First-principles data

WC gives the (100) surface of γ''-NbNi3 (I4/mmm) (7.2 Å film) (remark: doubtful: it includes the strain energy of another functional's geometry) a surface energy of 2.87 J/m².

DFT-PBE gives neutral antisite P on the Ga sublattice (PGa) (site 2 of 5) in gallium aluminum phosphide (Ga₅AlP₆) (P3m1) (36-atom cell) a calculated widest gap near the Fermi level of 0.449 eV and a calculated gap between filled and empty levels of 0.252 eV.

PBE+D3(BJ) predicts that a neutral Nb-site vacancy (VNb) in niobium molybdenum selenide (NbMoSe₄) (Cm) (36-atom cell, from the pure elements) has a formation energy of 5.27 eV.

r²SCAN+rVV10 gives the (110) surface of rutile HfO2 (P42/mnm) (6.9 Å film) an ionization energy of 7.82 eV.

DFT (LDA) gives the (100) surface plane of vanadium boride (V₃B₂) (P4/mbm) (11.4 Å film) a density of states within about 0.2 eV of the Fermi level of 0.641 states/eV per atom.

DFT-PBEsol gives the (100) surface plane of silver(I) selenide (Cmcm) (9.2 Å film) a mean distance to the nearest neighbour of 2.532 Å, a distance between the film's outermost nuclei of 7.813 Å and a shortest distance between two atoms of 2.485 Å.

SevenNet-0 (machine-learned potential) predicts that a neutral Ir vacancy in IrO2 (P42/mnm) (24-atom cell, Ir-rich) has a formation energy of 2.66 eV.

PBE+D3(BJ) predicts that a sheet of Bi2Sb4Se2Te7 (C2/m) (1 layer) has an electron affinity of 4.36 eV.

DFT-r2SCAN gives the (101) surface plane of strontium cobalt arsenide (SrCo₂As₂) (I4/mmm) (3.7 Å film) a magnetic moment of 0.54 μB per atom.

DFT (LDA) predicts that the (110) surface plane of cadmium telluride (9.4 Å film) has a surface energy of 0.33 J/m².

WC predicts that the (001) surface of MgO (Fm-3m) (8.4 Å film) has a calculated smallest direct gap of 3.783 eV. Measurements on bulk MgO (Fm-3m) find a band gap of 7.7 eV (direct, optical).

DFT-PBE gives a neutral N vacancy (site 5 of 5) in Ga4Al2N5P (P3m1) (36-atom cell, from the pure elements) a formation energy of 4.86 eV.

DFT-PBE gives a neutral O-site vacancy (VO) (site 3 of 3) in tungsten iridium oxide (WIr₃O₈) (Immm) (24-atom cell, from the pure elements) a formation energy of 3.94 eV.

HSEsol gives Bi2Sb2Se3Te3 (C2/m) (remark: doubtful: it includes the strain energy of another functional's geometry) an energy of mixing from Sb4Se3Te3 and Bi4Se3Te3 in the C2/m structure of -2.103 meV/atom.

PW91 predicts that a Mg substitutional on Na (MgNa) in O3-NaRhO₂ (under -3% of biaxial strain in the (0001) plane, 25% Mg) has a net spin moment of the cell of 1 μB and a largest spin moment on one atom of 0.765 μB.

DFT-r2SCAN gives the (111) surface of L12 ZrIr3 (Pm-3m) (6.9 Å film) a density of states within about 0.2 eV of the Fermi level of 1.075 states/eV per atom.